α-cristobalite SiO$_2$(101) surface with 4.9 single silanol groups/nm², reaction O-InMe2* + N2O → O-InMe(OMe)* + N2 (oxidant's insertion; following O-H* + InMe3 → O-InMe2* + CH4; the grafted In is bonded to one O and one OH of the surface), 1.63 nm² surface cell by r²SCAN+rVV10 -> zero-point correction to the barrier height measured from the adsorbed reactants -0.08 eV, zero-point energy correction to the transition-state energy relative to the separated reactants -0.07 eV, zero-point correction to the adsorption energy of the unreacted molecule 0.00 eV, ΔE$_{ZPE}$ of reaction, separated products minus separated reactants -0.01 eV